We ran ωB97M-V/SMD//B3LYP-D4 on the aqueous Si(OH)F2-OSiH3 + OH⁻ reaction (Si–O cleavage, SiO2 cluster model) (microsolvated by 6 extra waters, 1 mol/L etchant, associative route) (remark: this method missed its lab check) and found that its E_el(product complex) − E_el(separated reactants) is -104.4 kJ/mol.

When Si–O bond cleavage in Si(OH)2F-OSi(OH)3 (a cluster model of SiO2) by HF in aqueous solution (microsolvated by 2 extra waters, 1 mol/L etchant, associative route) is calculated with ωB97M-V/SMD//B3LYP-D4 (remark: this method missed its lab check), the E_el(product complex) − E_el(separated reactants) is -53.4 kJ/mol.

When aqueous-phase Si–N bond scission by F⁻/NH4⁺ in the SiN_x model cluster Si(OH)2F-NHSiH3 (3 extra explicit H2O, [preassociated etchant] = 1 M, associative mechanism) is calculated with ωB97M-V/SMD//B3LYP-D4 (remark: this method missed its lab check), the E_el(product complex) − E_el(separated reactants) is -99.7 kJ/mol.

When Si–Ge bond cleavage in SiF3-GeH3 (a cluster model of SiGe) by HF in aqueous solution (microsolvated by 3 extra waters, 1 mol/L etchant, associative route) is calculated with ωB97M-V/SMD//B3LYP-D4 (remark: this method missed its lab check), the E_el(product complex) − E_el(separated reactants) is -155.4 kJ/mol.

When the aqueous Hf(OH)F2-OHf(OH)3 + HF2⁻ reaction (Hf–O cleavage, HfO2 cluster model) (3 additional explicit waters, etchant concentration 1 mol/L, via initial coordination of the entering group to the metal) is calculated with ωB97M-V/SMD//B3LYP-D4 (remark: this method missed its lab check; includes the metal's uptake of water; the metal may hold too few waters; forms with a further bridge, which can be much lower, were left out), the E_el(product complex) − E_el(separated reactants) is -255.7 kJ/mol.